Computed values

HSEsol gives Sn3C in R-3m a density of states within about 0.2 eV of the Fermi energy of 0.258 states/eV per atom.
mBEEF gives ordered Ta$_{0.2}$Nb$_{0.8}$ in I4/mmm, no. 139 a density of states within about 0.2 eV of the Fermi energy of 1.440 states/eV per atom.
DFT (r2SCAN) gives MnCo$_{5}$Ni$_{2}$ in I4/mmm, no. 139 (on the lattice of MnCo5Pt2) a density of states within about 0.2 eV of the Fermi energy of 0.674 states/eV per atom, a spin polarization P close to the Fermi level of -54.14 % and a max. atomic spin moment m$_{s}$ of 3.726 Bohr magnetons.
DFT (r2SCAN) predicts that Zr$_{2}$VC$_{3}$ in P$\bar{3}$m1, no. 164 (on the lattice of Ta2VC3) has a density of states within about 0.2 eV of the Fermi energy of 0.354 states/eV per atom, a direction-averaged Drude plasma frequency of 4.109 eV, an in-plane Drude plasma frequency of 3.798 eV, a Drude plasma energy ħω_p along the c axis of 4.668 eV, a direction-averaged resistivity scaling figure of merit (ρ$_{0λ}$) of 12.98 10⁻¹⁶ Ω m² and an in-plane ρλ product of 15.27 10⁻¹⁶ Ω m².
DFT-LDA gives PbCd$_{4}$SeTe$_{4}$ in I4/mmm, no. 139 (on the lattice of PbSn4SeTe4) a density of states within about 0.2 eV of the Fermi energy of 0.448 states/eV per atom.
N12 predicts that TiMo$_{2}$Ru in F$\bar{4}$3m, no. 216 (at 9 GPa) (remark: doubtful) has a density of states within about 0.2 eV of the Fermi energy of 0.599 states/eV per atom.
vdW-DF-cx predicts that CaAuMnSi2 in I-4m2 has a density of states within about 0.2 eV of the Fermi energy of 0.571 states/eV per atom, a spin polarization P close to the Fermi level of -15.58 % and a max. atomic spin moment m$_{s}$ of 3.257 Bohr magnetons.
HISS+SOC gives HfW in Fd$\bar{3}$m, no. 227 a density of states within about 0.2 eV of the Fermi energy of 0.712 states/eV per atom and a Fermi-surface average of v$_{F}$ of 6.272 10⁵ m/s.
PBEsol+SOC predicts that Mo$_{2}$IrRh in P4/mmm, no. 123 (+1.6% biaxial strain in the (001) plane) has a density of states within about 0.2 eV of the Fermi energy of 0.541 states/eV per atom and a Fermi-surface average of v$_{F}$ of 6.552 10⁵ m/s.
DFT-LDA predicts that Sc4ZrN4 in I4/m has a density of states within about 0.2 eV of the Fermi energy of 0.322 states/eV per atom.
DFT-LDA gives PtB in Cmcm, no. 63 (on the lattice of NiB) a density of states within about 0.2 eV of the Fermi energy of 0.164 states/eV per atom and a Fermi-surface average of v$_{F}$ of 9.295 10⁵ m/s.
HISS gives TiNbRu$_{3}$Al in Amm2, no. 38 a density of states within about 0.2 eV of the Fermi energy of 0.094 states/eV per atom.
LAK gives NbGe in P2$_{1}$3, no. 198 a density of states within about 0.2 eV of the Fermi energy of 0.364 states/eV per atom.
hybrid DFT (HSE06) gives ReMo$_{2}$Se$_{2}$Te$_{4}$ in P$\bar{6}$m2, no. 187 a density of states within about 0.2 eV of the Fermi energy of 0.152 states/eV per atom.
DFT (PBEsol) predicts that Ta$_{2}$AuAl in Cmm2, no. 35 has a density of states within about 0.2 eV of the Fermi energy of 0.512 states/eV per atom, a Fermi-surface average of v$_{F}$ of 3.998 10⁵ m/s, a Voigt–Reuss–Hill shear modulus of 42.32 GPa, a Hill-averaged Young's modulus of 117.8 GPa, a direction-averaged Drude plasma frequency of 4.139 eV and a direction-averaged resistivity scaling figure of merit (ρ$_{0λ}$) of 15.52 10⁻¹⁶ Ω m².
HSE12s predicts that ZnNi$_{2}$Cu$_{3}$ in P6/mmm, no. 191 (on the lattice of MgNi2Cu3) (remark: doubtful: the k-mesh, or the interpolation on it, may be too coarse) has a density of states within about 0.2 eV of the Fermi energy of 0.257 states/eV per atom.
MS2 predicts that VTa3 in P4/mmm (on the lattice of VW3) has a density of states within about 0.2 eV of the Fermi energy of 1.348 states/eV per atom and a Fermi-surface average of v$_{F}$ of 4.933 10⁵ m/s.
AM05 predicts that SrZn3O4 in Pm-3m has a density of states within about 0.2 eV of the Fermi energy of 0.186 states/eV per atom, a Voigt–Reuss–Hill shear modulus of 68.56 GPa, a Hill-averaged Young's modulus of 176.2 GPa, an elastic stiffness coefficient c$_{11}$ of 230.2 GPa, an elastic stiffness coefficient c$_{12}$ of 90.11 GPa and an elastic stiffness coefficient c$_{44}$ of 67.59 GPa.
DFT-LDA predicts that Sc3ZnAl2 in P4/mmm has a density of states within about 0.2 eV of the Fermi energy of 0.593 states/eV per atom, a Voigt–Reuss–Hill shear modulus of 47.83 GPa, a Hill-averaged Young's modulus of 121.4 GPa, an elastic stiffness coefficient c$_{11}$ of 117.1 GPa, an elastic stiffness coefficient c$_{12}$ of 68.55 GPa and an elastic stiffness coefficient c$_{13}$ of 79.04 GPa.
DFT (r2SCAN) gives TiNbGaAl in Pmmm, no. 47 a density of states within about 0.2 eV of the Fermi energy of 0.518 states/eV per atom and a Fermi-surface average of v$_{F}$ of 5.117 10⁵ m/s.
hybrid DFT (HSE06) predicts that SrMgGa$_{3}$ in I$\bar{4}$m2, no. 119 has a density of states within about 0.2 eV of the Fermi energy of 0.219 states/eV per atom, a Voigt–Reuss–Hill shear modulus of 39.40 GPa, a Hill-averaged Young's modulus of 93.28 GPa, an elastic stiffness coefficient c$_{11}$ of 88.32 GPa, an elastic stiffness coefficient c$_{12}$ of 30.14 GPa and an elastic stiffness coefficient c$_{13}$ of 24.66 GPa.
MS-B86bl predicts that Fe$_{7}$Ga in Fm$\bar{3}$m, no. 225 has a density of states within about 0.2 eV of the Fermi energy of 0.737 states/eV per atom, a spin polarization P close to the Fermi level of -61.71 % and a max. atomic spin moment m$_{s}$ of 2.850 Bohr magnetons.
DFT-LDA gives CaZrZnGa in F-43m a density of states within about 0.2 eV of the Fermi energy of 0.765 states/eV per atom and a Fermi-surface average of v$_{F}$ of 3.278 10⁵ m/s.
r2SCAN-L gives LaPd4Cu in Cmmm a density of states within about 0.2 eV of the Fermi energy of 0.444 states/eV per atom.